First-principles data

cubic barium calcium tungstate by r2SCAN+U => incompressibility 125 GPa
Zr2TaB6 [P6/mmm] by r2SCAN => incompressibility 266 GPa
double perovskite Ba2YSbO6 [Fm-3m] by r2SCAN => incompressibility 144 GPa
U2ReOs2 [Cmcm] by r2SCAN => incompressibility 205 GPa
LaAu2 [P6/mmm] by r2SCAN => incompressibility 84 GPa
Pt5ZnP [P4/mmm] by r2SCAN => incompressibility 234 GPa
FeGeO3(OH) [P21] by r2SCAN+U => incompressibility 182 GPa
orthorhombic Ti3Sn by PBE => incompressibility 114 GPa
TlAsS2 [P1], spin polarisation off by r2SCAN+rVV10 => incompressibility 22 GPa
Nb2AsN [P63/mmc] by PBE => incompressibility 202 GPa
TbPt2Ge [Pnma] by PBE => incompressibility 135 GPa
Sc2MgGe2 [P4/mbm] by r2SCAN => incompressibility 86 GPa
K2Hg3Se4 [Pbcn] by r2SCAN+rVV10 => incompressibility 27 GPa
MgAuAs [P63mc] by r2SCAN => incompressibility 79 GPa
EuIrSb [I41md] by r2SCAN => incompressibility 86 GPa
WCoSi [P4122], spin polarisation off by r2SCAN => incompressibility 302 GPa
Rh5In6 [P4/mmm] by PBE => incompressibility 131 GPa
A15 trichromium silicide, spin polarisation off by r2SCAN => incompressibility 269 GPa
NiP2 [Pnnm] by r2SCAN => incompressibility 153 GPa
EuRe2 [Fd-3m] by r2SCAN => incompressibility 185 GPa
TiWMoB6 [R3m] by r2SCAN => incompressibility 301 GPa
ScCo2C2 [P-3m1] by r2SCAN => incompressibility 236 GPa
skutterudite rhodium triphosphide by PBE => incompressibility 151 GPa
NaIrPdZn3 [P-6m2] by r2SCAN => incompressibility 93 GPa
lithium metatitanate [Immm] by r2SCAN => incompressibility 137 GPa
TiOsP [P-62m] by r2SCAN => incompressibility 256 GPa
CsBr2F [P4/mmm] by r2SCAN+rVV10 => incompressibility 21 GPa
Ga(SO4)F [Cm] by r2SCAN+rVV10 => incompressibility 53 GPa
HfCo4Ge2 [P42/mnm] by PBE => incompressibility 181 GPa
NaAsTeO6 [P312] by r2SCAN+rVV10 => incompressibility 80 GPa
manganese(VI) oxide [Pm-3m], spin polarisation off by r2SCAN+U => incompressibility 215 GPa
Ni4ZnGaP2 [Pm], spin polarisation off by r2SCAN => incompressibility 156 GPa